Computed values

| Formula | Space group | Case | Method | Result |
|---|---|---|---|---|
| Ag7V2F9 | P1 | - | DFT-r2SCAN | average volume per atom 15.1 Å³ per atom |
| LuRuCdH6 | R3m | - | DFT-PBEsol | net spin moment 0.00 μ_B/atom |
| YPt2Al | P63/mmc | compare: mixture | LDA against the same mixture | E(compound) − E(competing-phase mixture) in DFT-LDA 15 meV/atom |
| BaLuAuSe3 | Cmcm | - | r²SCAN+rVV10 | net spin moment 0.00 μ_B/atom |